Task: estimate the r2SCAN+rVV10 result for Si substituting for Ni at the coincidence interface of NiAl(110) with two sheets of graphene (most stable site, one solute atom per 1.04 nm², matched at 9:20 surface cells, rotated by 30°, graphene strained by 0.8% and -1.2%) (remark: an idealized interface, with no sites tried inside the graphene; a lower, rearranged form isn't counted).
Answer: closest Si-Al separation at the solute atom 2.59 Å, closest Si-Ni separation at the solute atom 2.65 Å, closest Si-C separation at the solute atom 3.52 Å, Bader charge on the Si solute atom -1.43 e and Voronoi cell volume of the Si solute 17.2 Å^3